| Compound | Symmetry | Case | Theory | Result |
|---|---|---|---|---|
| K2PtH4 | P42/mnm | (100) surface, 13.9 Å film | DFT-PBEsol | γ_surf 0.23 J m-2 |
| Fe14CoNi | I4/mmm | - | rSCAN | D(E) averaged from about 0.4 eV below to about 0.4 eV above EF 0.580 states/eV per atom; spin polarisation in the vicinity of the Fermi level -48.83 %; highest spin moment of any atom 2.762 μ_B |